compound, space group, system, theory, lowest optical phonon at the zone centre (negative if imaginary) [cm⁻¹]
WSSe, -, "isolated sheet, +3% biaxial strain in its plane", DFT-PBEsol, 197.8
L12 Pt3Zn, "Pm-3m, #221", -, DFT-PBEsol, 111.6
TiW, "P2_1/m, #11", +1.5% biaxial strain in the (001) plane, rev-vdW-DF2, 127.5
ThB2C, "R-3m, #166", -, DFT-r2SCAN, 95.96